Task: estimate the HSE12s result for the GaRu5Ti4 (110) surface (P4/mmm) (slab thickness = 8.6 Å) (remark: doubtful: it includes the strain energy of another functional's geometry).
Answer: surface energy 3.0 J/m²

Q: What does r2SCAN meta-GGA give for the (100) surface of TiTa2Si2 (P4/mbm) (9.9 Å film)?
A: The surface energy is 3.0 J/m².

Q: What does DFT (PBEsol) give for the Ga2PdRu (110) surface (Fm-3m) (slab thickness = 8.5 Å)?
A: The surface energy is 1.4 J/m².

Q: What does r2SCAN meta-GGA give for the Cr3C (001) surface (Pnma) (slab thickness = 8.9 Å)?
A: The surface energy is 3.0 J/m².

Task: estimate the HSE06 hybrid DFT result for the CaBe2Ge2-type Ni2CeAs2 (100) surface (slab thickness = 4.2 Å) (remark: doubtful: it includes the strain energy of another functional's geometry).
Answer: surface energy 0.9 J/m²

Q: What does r2SCAN+rVV10 give for the (11-20) surface of Ti2Si (P63/mmc) (8.8 Å film)?
A: The surface energy is 2.2 J/m².

Task: estimate the HISS result for the Ag2NaAsO4 (100) surface (I-42m) (slab thickness = 9.9 Å) (remark: doubtful: it includes the strain energy of another functional's geometry).
Answer: surface energy 0.7 J/m²

Q: What does DFT (PBEsol) give for the NiNaO2 (100) surface (Pmmn) (slab thickness = 8.4 Å) (remark: doubtful)?
A: The surface energy is 2.1 J/m².

Task: estimate the HSE06 hybrid DFT result for the SrBaTe2 (11-20) surface (R3m) (slab thickness = 11.7 Å).
Answer: surface energy 0.5 J/m²

Task: estimate the DFT (PBEsol) result for the (111) surface of Sc6Si2C (Fm-3m) (15.0 Å film).
Answer: surface energy 1.3 J/m²

Task: estimate the vdW-DF3-opt1 result for the (100) surface of Ta2AuAl (I4/mmm) (9.7 Å film) (remark: doubtful: it includes the strain energy of another functional's geometry).
Answer: surface energy 2.4 J/m²

Q: What does r2SCAN+D3(BJ) give for the Ga2Nb3C (001) surface (P4_132) (slab thickness = 3.5 Å)?
A: The surface energy is 2.8 J/m².

Q: What does DFT (PBEsol) give for the Al5P4Sb (010) surface (Cm) (slab thickness = 5.9 Å)?
A: The surface energy is 0.9 J/m².

Q: What does DFT (PBEsol) give for the RhMn3 (111) surface (Pm-3m) (slab thickness = 10.3 Å) (remark: doubtful)?
A: The surface energy is 2.5 J/m².

Q: What does mBEEF give for the Sr3SeTe2 (001) surface (Immm) (slab thickness = 20.6 Å) (remark: doubtful: it includes the strain energy of another functional's geometry)?
A: The surface energy is 0.6 J/m².

Q: What does vdW-DF give for the Cu4Au5Ge (101) surface (P4/mmm) (slab thickness = 12.2 Å) (remark: doubtful: it includes the strain energy of another functional's geometry)?
A: The surface energy is 1.1 J/m².

Q: What does GAM give for the Hg2BeTe3 (100) surface (Cmc2_1) (slab thickness = 6.5 Å) (remark: doubtful: it includes the strain energy of another functional's geometry)?
A: The surface energy is 0.1 J/m².

Task: estimate the HSE06 hybrid DFT result for the CoGeTe (001) surface (Pbca) (slab thickness = 16.5 Å).
Answer: surface energy 0.8 J/m²

Q: What does mBEEF give for the AlCoTi (001) surface (Cmcm) (slab thickness = 4.0 Å) (remark: doubtful: it includes the strain energy of another functional's geometry)?
A: The surface energy is 2.1 J/m².

Task: estimate the r2SCAN+rVV10 result for the (001) surface of Rh3Ni2CuAl6 (C2/m) (6.2 Å film).
Answer: surface energy 2.0 J/m²

Q: What does r2SCAN meta-GGA give for the La2Sb (100) surface (I4/mmm) (slab thickness = 6.9 Å)?
A: The surface energy is 0.9 J/m².

Q: What does HSE06 hybrid DFT give for the PtRh4Ti5 (110) surface (P4/mmm) (slab thickness = 6.1 Å) (remark: doubtful: it includes the strain energy of another functional's geometry)?
A: The surface energy is 2.0 J/m².

Q: What does DFT (PBEsol) give for the Ni6HfSi6 (10-11) surface (P6/mmm) (slab thickness = 3.7 Å)?
A: The surface energy is 2.0 J/m².

Task: estimate the PET-OMAD-S (machine-learned potential) result for the ZnCd3Te4 (110) surface (Pmc2_1) (slab thickness = 8.6 Å).
Answer: surface energy 0.4 J/m²